First-principles data

Compound	Case	Method	m$_{h}$* (harmonic average over directions) [m0]
Pb$_{2}$SSe	free-standing 2D crystal	DFT (r2SCAN)	0.245